First-principles data

Mg3BiAs [C2/m] was studied in DFT-PBEsol, where its Debye temperature (elastic) equals 224.5 K. Within DFT-PBE, fcc Tc is found to have a Debye temperature (elastic) of 473.5 K. Measurements on Tc (A3, P63/mmc) find a Debye temperature of 411 K. GaBP₂ [P4̄m2] was studied in DFT-PBEsol, where its Debye temperature (elastic) equals 618.1 K. Al₂S₃ [R3̄c] was studied in DFT-PBEsol, where its Debye temperature (elastic) equals 564.2 K. Within DFT-PBEsol, ScNi2Si2 [Fmmm] is found to have a Debye temperature (elastic) of 479.1 K. Within DFT-PBE, Au [Fm-3m] is found to have a Debye temperature (elastic) of 147.7 K. When it is measured, the Debye temperature is 175 K (from electrical resistivity). RuCuNi [P3m1] was studied in DFT-PBEsol, where its Debye temperature (elastic) equals 461.7 K. Within DFT-PBEsol, hexagonal Li₃P is found to have a Debye temperature (elastic) of 659.9 K. Within DFT-PBEsol, SrGaGeH [P3m1] is found to have a Debye temperature (elastic) of 355.2 K. Within DFT-PBEsol, α-MoB₂ (15 GPa) is found to have a Debye temperature (elastic) of 810.8 K. Measurements on MoB2 (phase not stated) at ambient pressure find a Debye temperature of 534 K (calorimetric, low-temperature heat capacity). Within PET-OMAD-S (machine-learned potential), wurtzite HgS [P6₃mc] is found to have a Debye temperature (elastic) of 151.4 K. Experiment gives HgS (phase not stated) a Debye temperature of 152 K (calorimetric, extrapolated to 0 K). MgGeN2 [I-42d] was studied in DFT-PBEsol, where its Debye temperature (elastic) equals 619.1 K.